Simulation summary

PBEsol on HSE06 geometries gives the model's 48 Ga atoms bonded to four As in the GaAs in a stack of pseudomorphic AlAs on GaAs(001) (remark: atoms' shifts narrowly missed their lab check; one small model of the interface) a mean initial-state Ga 2p binding-energy shift (relative to the mean line inside the GaAs) of 0.01 eV, a lowest initial-state Ga 2p binding-energy shift (relative to the mean line inside the GaAs) of -0.01 eV and a highest initial-state Ga 2p binding-energy shift (relative to the mean line inside the GaAs) of 0.03 eV.